According to DFT-r2SCAN, CoInMg₂ in Cmcm has a Fermi-level DOS projected onto Co 3d orbitals (per eV per Co atom) of 0.76, a Fermi-level DOS projected onto In 5s orbitals (per eV per In atom) of 0.029 and a Fermi-level DOS projected onto In 5p orbitals (per eV per In atom) of 0.44.

At the r²SCAN+U level, F₈NpRb₃ in I4/mmm shows a net magnetization of 0.10 T.